With r2SCAN meta-GGA, we obtain for HfOsSi in P-62m an unscreened free-electron (Drude) plasma energy of 4.33 eV, a lowest bare plasma energy over all polarisations of 2.53 eV, an energy of the lowest plasmon mode of 21.97 eV, a total solar absorptance of an opaque surface of 47 %, a fraction of daylight transmitted by a 10-nm-thick film of 28 % and a spectral extent of optical hyperbolicity of 0.20 eV.
Calculations on InMg<sub>2</sub>Sr<sub>3</sub> in P-3m1 with r2SCAN meta-GGA yield an occupation n_5s per In atom of 1.7, a centre of gravity of the occupied In 5s states with respect to the Fermi energy of -5.05 eV, an occupation n_5p per In atom of 3.5 and a centre of gravity of the occupied In 5p states with respect to the Fermi energy of -1.01 eV.
Calculations on YAuO2 in P63/mmc with r2SCAN meta-GGA yield a hole effective mass in the ab plane of 0.86 m₀ and a m*<sub>h</sub>,∥c of 8.7 m₀.
Calculations on CoFeAcB<sub>2</sub> in I-4m2 with r2SCAN meta-GGA yield a mean net atomic charge of Ac from Bader analysis of 1.64 e, a mean net atomic charge of Fe from Bader analysis of 0.02 e, a mean net atomic charge of Co from Bader analysis of -0.18 e and a mean net atomic charge of B from Bader analysis of -0.74 e.